DFT results

compound; system; functional; remark; length of the O atom's shortest bond, to Ta [Å]; Bader charge of the O atom [e]
N site occupied by O in a stack of amorphous SiO₂ between two TaN(001) contacts with an extra 4.0 O per nm²; in the electrode's outer plane at interface 1, at a site bonded to 5 Ta, 8.0×10¹³ per cm²; DFT (r2SCAN); one site in one model; 2.18; -1.40